We ran r2SCAN + spin-orbit coupling on SnRb$_2$Te$_2$Se (No. 2) and found that its spin splitting ΔE$_{VB}$ is 0.00 meV, its VB spin-splitting coefficient α is 0.00 eV Å, its magnitude of the conduction-band spin splitting is 0.00 meV and its spin-splitting coefficient α$_{CB}$ is 0.00 eV Å.

When CsRb₂KTe₂O₆ (P321) is calculated with r2SCAN + spin-orbit coupling, the spin splitting ΔE$_{VB}$ is 0.00 meV and the magnitude of the conduction-band spin splitting is 0.00 meV.

We ran r2SCAN + spin-orbit coupling on NbAlCl$_8$ (No. 63) and found that its spin splitting ΔE$_{VB}$ is 0.00 meV, its VB spin-splitting coefficient α is 0.00 eV Å, its magnitude of the conduction-band spin splitting is 0.00 meV and its spin-splitting coefficient α$_{CB}$ is 0.00 eV Å.

We ran r2SCAN + spin-orbit coupling on InBa$_3$As$_3$ (No. 62) and found that its spin splitting ΔE$_{VB}$ is 0.00 meV, its VB spin-splitting coefficient α is 0.00 eV Å, its magnitude of the conduction-band spin splitting is 0.00 meV and its spin-splitting coefficient α$_{CB}$ is 0.00 eV Å.

We ran r2SCAN + spin-orbit coupling on Rb$_2$CdC$_2$O$_6$ (No. 166) and found that its spin splitting ΔE$_{VB}$ is 0.00 meV, its VB spin-splitting coefficient α is 0.00 eV Å, its magnitude of the conduction-band spin splitting is 0.00 meV and its spin-splitting coefficient α$_{CB}$ is 0.00 eV Å.

When Na4MgGe2S6 (C2) is calculated with r2SCAN + spin-orbit coupling, the spin splitting ΔE$_{VB}$ is 12 meV and the magnitude of the conduction-band spin splitting is 2 meV.

We ran r2SCAN + spin-orbit coupling on C$_5$H$_4$O$_2$N$_4$ (No. 2) and found that its spin splitting ΔE$_{VB}$ is 0.00 meV, its VB spin-splitting coefficient α is 0.00 eV Å, its magnitude of the conduction-band spin splitting is 0.00 meV and its spin-splitting coefficient α$_{CB}$ is 0.00 eV Å.

We ran r2SCAN + spin-orbit coupling on C13H14N2O (P-1) and found that its spin splitting ΔE$_{VB}$ is 0.00 meV, its VB spin-splitting coefficient α is 0.00 eV Å, its magnitude of the conduction-band spin splitting is 0.00 meV and its spin-splitting coefficient α$_{CB}$ is 0.00 eV Å.